DFT results

## TiN (P63/mmc), started as wurtzite
DFT (PBEsol) results
resistivity at 300 K: 17.4 μΩ cm
experiment: TiN (Fm-3m): resistivity = 22 μΩ cm (298 K)

## Cu3TaTi2 (Pmmm, #47)
DFT (PBEsol) results
resistivity at 300 K: 25.1 μΩ cm

## PSiTa2 (P4mm, #99)
DFT (r2SCAN) results
resistivity at 300 K: 29.0 μΩ cm

## AlB2-type B2Zr
DFT (PBEsol) results
resistivity at 300 K: 4.8 μΩ cm
experiment: resistivity = 9.2 μΩ cm (298 K)

## IrRu3 (Cmmm, #65)
DFT (PBEsol) results
resistivity at 300 K: 7.1 μΩ cm

## ZrTaRu (I4mm)
DFT (PBEsol) results
resistivity at 300 K: 8.6 μΩ cm

## AlCWZr (P-3m1, #164)
DFT (PBEsol) results
resistivity at 300 K: 31.8 μΩ cm

## Mg5Y3 (I4/mmm, #139), lattice fixed to that of Mg5Sc3
DFT (PBEsol) results
resistivity at 300 K: 50.7 μΩ cm

## PtPd2Cu (Cmmm)
DFT (r2SCAN) results
resistivity at 300 K: 7.1 μΩ cm

## P4ScY2Zr (P2/m, #10)
DFT (PBEsol) results
resistivity at 300 K: 16.1 μΩ cm

## AlBaPd2 (P6_3/mmc, #194)
DFT (r2SCAN) results
resistivity at 300 K: 22.0 μΩ cm

## CGeSi2 (P6_3mc, #186), under biaxial strain of -1.5% in the (0001) plane
DFT (r2SCAN) results
resistivity at 300 K: 41.6 μΩ cm

## PtSnTi6 (Pm-3, #200)
DFT (PBEsol) results
resistivity at 300 K: 71.9 μΩ cm

## Sc3S4 (I4/mmm)
DFT (r2SCAN) results
resistivity at 300 K: 26.1 μΩ cm

## La3Sb2Te (P-3m1)
DFT (PBEsol) results
resistivity at 300 K: 24.1 μΩ cm

## NiAs-type NbS (P6_3/mmc, #194)
DFT (PBEsol) results
resistivity at 300 K: 34.2 μΩ cm